Calculated properties

Ac$_2$SbN [P4/nmm] / r²SCAN+rVV10 / density: 8.20 g/cm³ / energy above competing phases: -62 meV/atom / cohesive energy: 5.30 eV/atom
ScHf$_2$ZrC$_2$N$_2$ [R3m] / r²SCAN / density: 9.32 g/cm³ / energy above competing phases: 2 meV/atom / cohesive energy: 7.54 eV/atom / states at Fermi level: 0.13 per eV per atom
CuSc7Zr4N12 [R-3m] / r²SCAN / density: 5.28 g/cm³ / energy above competing phases: 35 meV/atom / cohesive energy: 6.63 eV/atom / states at Fermi level: 0.11 per eV per atom
Cs6SiTeF8 [Fm-3m] / r²SCAN+rVV10 / density: 4.65 g/cm³ / energy above competing phases: 10 meV/atom / cohesive energy: 4.13 eV/atom
LiGdCu8Sb6F48 [R-3] / r²SCAN / density: 4.42 g/cm³ / energy above competing phases: 67 meV/atom / cohesive energy: 3.79 eV/atom
GeIrSe [P2$_1$/c] / r²SCAN / density: 10.57 g/cm³ / energy above competing phases: 68 meV/atom / cohesive energy: 4.95 eV/atom
W$_2$MoGe [P4/nmm] / r²SCAN / density: 14.38 g/cm³ / cohesive energy: 6.40 eV/atom / states at Fermi level: 0.19 per eV per atom
CuAu-ordered Ga$_{0.5}$Al$_{0.5}$As [P$\bar{4}$m2] / r²SCAN / density: 4.48 g/cm³ / energy above competing phases: 4 meV/atom / cohesive energy: 3.58 eV/atom
Al4SbAs3 [I-42m] / r²SCAN+rVV10 / density: 3.89 g/cm³ / cohesive energy: 3.86 eV/atom
Ga$_{17}$As$_{15}$ [I$\bar{4}$3m] / r²SCAN+rVV10 / density: 5.30 g/cm³ / energy above competing phases: 47 meV/atom / cohesive energy: 3.41 eV/atom / states at Fermi level: 0.18 per eV per atom
Na$_2$Sn$_3$B$_3$N$_3$Se$_4$ [P321] / r²SCAN+rVV10 / density: 4.44 g/cm³ / energy above competing phases: 95 meV/atom / cohesive energy: 4.71 eV/atom
BaSrSb2O6 [R3] / r²SCAN / density: 6.30 g/cm³ / energy above competing phases: 123 meV/atom / cohesive energy: 4.75 eV/atom
NiAl3 [C2/m] / r²SCAN / density: 3.97 g/cm³ / energy above competing phases: 33 meV/atom / cohesive energy: 4.24 eV/atom / states at Fermi level: 0.27 per eV per atom; vs experimental value: NiAl3 (Pnma): density 4 g/cm³
Sc2ZrS4 [I4/mmm] / r²SCAN / density: 3.75 g/cm³ / energy above competing phases: 53 meV/atom / cohesive energy: 5.70 eV/atom / states at Fermi level: 0.40 per eV per atom
CuBS$_2$ [Pna2$_1$] / r²SCAN / density: 4.07 g/cm³ / energy above competing phases: -12 meV/atom / cohesive energy: 4.44 eV/atom
TaSbO$_5$ [Cc] / r²SCAN / density: 7.70 g/cm³ / energy above competing phases: -17 meV/atom / cohesive energy: 5.76 eV/atom